{"compound": "P21/m MoTe2(001) on Pmc21 AlGaN2(010) [wurtzite (10-10)]", "method": "r²SCAN+rVV10", "remark": "this method failed a lab check: work of separation", "work of separation [J/m²]": 0.448}
{"compound": "cubic hafnium oxide (111) on magnesium silicon arsenide (100)", "method": "r²SCAN+rVV10", "work of separation [J/m²]": 0.881, "shortest distance across [Å]": 1.70, "interface dipole [eV]": -1.34}
{"compound": "terbium nitride (100) on cubic zirconia (110)", "method": "r²SCAN+rVV10", "work of separation [J/m²]": 2.50, "shortest distance across [Å]": 2.28, "interface dipole [eV]": -0.382}
{"compound": "niobium (100) on triclinic HZO (001) [baddeleyite (001)]", "method": "r²SCAN+rVV10", "remark": "this method failed a lab check: work of separation", "work of separation [J/m²]": 2.24}
{"compound": "trigonal lanthanum oxide (0001) on lanthanum disilicate (001)", "method": "r²SCAN+rVV10", "work of separation [J/m²]": 1.38, "shortest distance across [Å]": 2.17, "interface dipole [eV]": -1.12}
{"compound": "Fmmm Rb2P3(111) on I-42d CuGaSe2(101)", "method": "r²SCAN+rVV10", "work of separation [J/m²]": 0.478, "shortest distance across [Å]": 2.22, "interface dipole [eV]": -1.38}
{"compound": "SrAu₂O₄ (110) on Ga₂AsP (100) [zincblende (110)]", "method": "r²SCAN+rVV10", "work of separation [J/m²]": 2.10, "shortest distance across [Å]": 1.66, "interface dipole [eV]": 0.126}
{"compound": "potassium hexafluorosilicate (111) on MgPdF₆ (0001)", "method": "r²SCAN+rVV10", "work of separation [J/m²]": 0.525, "shortest distance across [Å]": 2.05, "interface dipole [eV]": -2.49}